Simulation summary

With DFT (r2SCAN), we obtain for ruthenium on the silicon site at the undissociated screw dislocation in Si (Fd-3m) (Burgers vector 1/2⟨110⟩, line along ⟨110⟩, core structure: glide set, reconstructed with a double period, one defect per 15.4 Å of line) a distance between ruthenium and its closest atom in the bulk, charge 0 of 2.31 Å, a net charge on the ruthenium atom from Löwdin population analysis, for the bulk defect with total charge 0 of 0.07 e and a relaxation volume in the bulk, charge state 0 of -2.9 Å^3.